DFT results

| Formula | System | Functional | Remark | Result |
|---|---|---|---|---|
| Si(100)-(2×1) with one OH and one H coadsorbed on each dimer in a non-alternating arrangement along the row | C atom (bonded to 3 H and C; one of 2 alike) of intact adsorbed AlMe2(OiPr), surface coverage 0.85 nm⁻² | HSE06 ΔSCF on r²SCAN+rVV10 geometries | not checked against measurements | C 1s core-level shift (CLS) referenced to the C atom with 3 H and one C as neighbors in an isolated AlMe2(OiPr) molecule -1.31 eV |
| bare Ru(0001) surface | C atom (in C6H18N3Sn; bonded to 3 H and N; one of 6 alike) of reacted Sn(NMe2)4 (split into C6H18N3Sn (on Ru) and C2H6N (on Ru)), surface coverage 0.99 nm⁻² | r²SCAN ΔSCF on r²SCAN+rVV10 geometries | not checked against measurements; other products may be lower | C 1s binding energy shift with respect to C bound to 3 H and one N in gas-phase TDMASn after adding the work function of the adsorbate-free surface -0.59 eV; initial-state effect on the C 1s XPS shift from C bound to 3 H and N in the free Sn(NMe2)4 molecule, vacuum-referenced by adding the adsorbate-free surface's work function 1.72 eV; final-state (screening) part of the C 1s shift (relative to C bonded to 3 H and N in gaseous Sn(NMe2)4, after adding the adsorbate-free surface's work function) -2.31 eV |
| dried amorphous SiO2, with strained, exposed Si and 1.4 free OH per nm² | C atom (in CO; bonded to O, and to O and Si of the surface) of reacted CO (inserted into a surface Si-O bond), coverage 0.69 per nm² | r²SCAN ΔSCF on r²SCAN+rVV10 geometries | not checked against measurements; one small patch, and a learned potential made the glass; the surface is metastable, as it has a lower form; other products may be lower; less sure, as electrons probably drifted into a level that the hole pulls down | C 1s core-electron binding energy shift (ΔCEBE) relative to C bound to O in an isolated CO molecule -1.91 eV; final-state contribution to the C 1s core-level shift relative to C bonded to O in gas-phase CO -3.16 eV |
| fluorinated monoclinic HfO2(-111), with 18.3 F per nm² | C atom (bonded to 3 H and C) of intact adsorbed acetic acid, coverage 0.76 per nm² | PBEsol ΔSCF on r²SCAN+rVV10 geometries | not checked against measurements; the surface is metastable, as it has a lower form; a bond of the surface opens | chemical shift ΔE$_{b}$ of the carbon 1s binding energy relative to carbon bonded to 3 hydrogen atoms and to carbon in AcOH vapour 0.26 eV |
| surface-hydroxylated (0001) α-Al$_{2}$O$_{3}$ (areal density of bridging OH = 15.3 nm⁻²) | C atom (in C3H8HfN; bonded to 3 H and C) of the adsorbed product of the step O-H* + (O)2Hf(NEtMe)2* → (O)3Hf(NEtMe)* + HNEtMe (earlier: Hf(NEtMe)4 binds at O-H and loses NEtMe as HNEtMe, then the grafted group loses NEtMe as HNEtMe to another O-H), surface coverage 0.73 nm⁻² | r²SCAN ΔSCF on r²SCAN+rVV10 geometries | not checked against measurements; the product may have lower forms | BE(C 1s) − BE(C 1s of C bonded to 3 H and one C in Hf(NEtMe)4 gas) -1.02 eV; initial-state part of the C 1s shift (relative to C bonded to 3 H and C in gaseous Hf(NEtMe)4) -0.39 eV; final-state (screening) part of the C 1s shift (relative to C bonded to 3 H and C in gaseous Hf(NEtMe)4) -0.63 eV |
| pristine am-InGaZnO$_{4}$ surface | C atom (bonded to 2 H, C and S) of intact adsorbed EtSH, surface coverage 0.86 nm⁻² | r²SCAN ΔSCF on r²SCAN+rVV10 geometries | not checked against measurements; one small patch, and a learned potential made the glass; at best metastable, as a reacted form is lower | core-level C 1s binding-energy shift (relative to C bonded to 2 H, C and S in gaseous EtSH) -0.21 eV; initial-state part of the C 1s shift (relative to C bonded to 2 H, C and S in gaseous EtSH) 1.09 eV; final-state (screening) part of the C 1s shift (relative to C bonded to 2 H, C and S in gaseous EtSH) -1.30 eV |
| bare Mo(110) surface | C atom (bonded to 3 H and N; one of 6 alike) of intact adsorbed ZrCp(NMe2)3, surface coverage 0.89 nm⁻² | RPBE ΔSCF on r²SCAN+rVV10 geometries | not checked against measurements | C 1s binding energy plus the adsorbate-free surface's work function, minus the 1s binding energy of C bonded to 3 H and N in gas-phase ZrCp(NMe2)3 -0.55 eV |
| TiN(100) (clean surface) | C atom (bonded to 3 H and N; one of 8 alike) of intact adsorbed Hf(NMe2)4, surface coverage 0.86 nm⁻² | RPBE ΔSCF on r²SCAN+rVV10 geometries | not checked against measurements; the hole is probably overscreened in this small cell | BE(C 1s) + Φ(adsorbate-free surface) − BE(C 1s, C bonded to 3 H and N in Hf(NMe2)4 gas) -1.73 eV |
| β-Si3N4(0001) with 6.0 NH2 and 6.0 NH per nm² | C atom (in C6H16HfN2; bonded to 2 H, N and C; one of 2 alike) of the adsorbed product of the step N-H* + N-Hf(NEtMe)3* → (N)2Hf(NEtMe)2* + HNEtMe (earlier: Hf(NEtMe)4 binds at N-H and loses NEtMe as HNEtMe), coverage 0.67 per nm² | PBEsol ΔSCF on r²SCAN+rVV10 geometries | not checked against measurements; the product may have lower forms | C 1s chemical shift referenced to the carbon atom bonded to 2 H, N and C in the free tetrakis(ethylmethylamido)hafnium molecule -1.43 eV |
| bare NiSi(010), in the setting Pnma, whose b is the shortest axis | C atom (bonded to O and Co; one of 2 alike) of intact adsorbed Co(CO)3(NO), coverage 0.89 per nm² | PBEsol ΔSCF on r²SCAN+rVV10 geometries | not checked against measurements; the thin slab distorts; the surface is metastable, as it has a lower form; partly dissociated, with a bond stretched by over 18%; a bond of the surface opens | ΔBE(C 1s) vs. C bonded to O and Co in Co(CO)$_{3}$(NO)(g), bare-surface work function added -2.71 eV |
| bare Cu(111) surface | C atom (bonded to 2 H, C and Ga; one of 3 alike) of intact adsorbed GaEt3, surface coverage 1.14 nm⁻² | r²SCAN ΔSCF on r²SCAN+rVV10 geometries | not checked against measurements | core-level C 1s binding-energy shift (relative to C bonded to 2 H, C and Ga in gaseous GaEt3, after adding the adsorbate-free surface's work function) -1.65 eV; initial-state part of the C 1s shift (relative to C bonded to 2 H, C and Ga in gaseous GaEt3, after adding the adsorbate-free surface's work function) 0.68 eV; final-state (screening) part of the C 1s shift (relative to C bonded to 2 H, C and Ga in gaseous GaEt3, after adding the adsorbate-free surface's work function) -2.33 eV |
| bare Ir(111) surface | C atom (in CH3; bonded to 3 H, and to Ir of the surface) of the adsorbed product of the step NMe2* → NMe* + CH3* (earlier: NMe2 is adsorbed alone), surface coverage 0.98 nm⁻² | RPBE ΔSCF on r²SCAN+rVV10 geometries | not checked against measurements; the product may have lower forms | core-level C 1s binding-energy shift (relative to C bonded to 3 H and N in gaseous HNMe2, after adding the adsorbate-free surface's work function) -3.17 eV |